Simulation summary

WCrB(100) surface (space group Immm), t_film = 6.1 Å by PBEsol => E_surf 4.30 J m⁻²
GdCu2Ge2(100) surface (space group I4/mmm), t_film = 8.1 Å by HSE03 (remark: doubtful: it includes the strain energy of another functional's geometry) => E_surf 1.51 J m⁻²
Au2Ag(100) surface (space group Cmcm), t_film = 4.1 Å by PET-OMAD-S (machine-learned potential) => E_surf 1.21 J m⁻²
AuCu3In(100) surface (space group Imma), t_film = 8.2 Å by r2SCAN => E_surf 1.25 J m⁻²
MnNiSn(11-20) surface (space group P63/mmc), t_film = 4.3 Å by PBEsol => E_surf 1.30 J m⁻²
ordered Hg0.5Zn0.5S(010) surface (space group Cm), t_film = 3.9 Å by PBEsol => E_surf 0.28 J m⁻²
InAlAs2 (space group P3m1), (11-20) surface, 16.6 Å film by r2SCAN => E_surf 0.58 J m⁻²
L12 YTl3(111) surface, t_film = 8.1 Å by r2SCAN => E_surf 0.62 J m⁻²
Sr3Al2Sn2(100) surface (space group Immm), t_film = 11.1 Å by r2SCAN+SOC (remark: doubtful: it includes the strain energy of another functional's geometry) => E_surf 0.90 J m⁻²
HfAs(001) surface (space group Cmcm), t_film = 4.4 Å by PET-MAD-S 1.6 (machine-learned potential) => E_surf 1.39 J m⁻²
CrB-type YGe (space group Cmcm), (110) surface, 11.8 Å film by optB88-vdW (remark: doubtful: it includes the strain energy of another functional's geometry) => E_surf 1.64 J m⁻²
Y3ZnGa2(110) surface (space group P4/mmm), t_film = 5.0 Å by HSE12s (remark: doubtful: it includes the strain energy of another functional's geometry) => E_surf 1.12 J m⁻²
CaBi2O4(010) surface (space group Fdd2), t_film = 11.9 Å by HSE06 (remark: doubtful: it includes the strain energy of another functional's geometry) => E_surf 0.34 J m⁻²
GdPt2Si2(100) surface (space group P4/nmm), t_film = 4.2 Å by HSE06 (remark: doubtful: it includes the strain energy of another functional's geometry) => E_surf 1.51 J m⁻²
V2Co2Au(100) surface (space group P4/mbm), t_film = 13.6 Å by r2SCAN (remark: doubtful: it includes the strain energy of another functional's geometry) => E_surf 2.57 J m⁻²
CaHg2 (space group P6/mmm), (11-20) surface, 4.9 Å film by HSE06 (remark: doubtful: it includes the strain energy of another functional's geometry) => E_surf 0.63 J m⁻²
RhPd5 (space group P4/mmm), (110) surface, 7.7 Å film by r2SCAN+D3(BJ)-ATM => E_surf 2.13 J m⁻²
V4W3(001) surface (space group I4/mmm), t_film = 10.6 Å by optB88-vdW (remark: doubtful: it includes the strain energy of another functional's geometry) => E_surf 3.97 J m⁻²
MgScAu2(110) surface (space group Fm-3m), t_film = 7.0 Å by PET-OMat-S (machine-learned potential) => E_surf 1.00 J m⁻²
Sc2NbZn(110) surface (space group P4/mmm), t_film = 6.5 Å by N12 => E_surf 1.39 J m⁻²
BaMg2Bi2(101) surface (space group I4/mmm), t_film = 4.4 Å by mBEEF (remark: doubtful: it includes the strain energy of another functional's geometry) => E_surf 0.44 J m⁻²
ordered ZrIn0.5Al0.5(100) surface (space group I4/mmm), t_film = 8.6 Å by optPBE-vdW (remark: doubtful: it includes the strain energy of another functional's geometry) => E_surf 1.40 J m⁻²
Ti4CO5(100) surface (space group C2/m), t_film = 12.2 Å by MACE-MPA-0 (machine-learned potential) => E_surf 0.84 J m⁻²
ordered Ba0.5Sr0.5CuSi(11-20) surface (space group P-3m1), t_film = 6.1 Å by PET-OMAD-S (machine-learned potential) => E_surf 0.88 J m⁻²